With DFT-r2SCAN, we obtain for GdTa7O19 (P-6c2) a mean atomic volume of 12.4 Å3/atom.

Calculations on Ta3Be2B4 (C2/m) with DFT-r2SCAN yield a mean atomic volume of 9.6 Å3/atom.

With DFT-r2SCAN, we obtain for Ba4Pt3CuAlSi3 (R3) a mean atomic volume of 25.2 Å3/atom.

With DFT-r2SCAN, we obtain for Pd3CdB (Pm-3m) a mean atomic volume of 14.6 Å3/atom.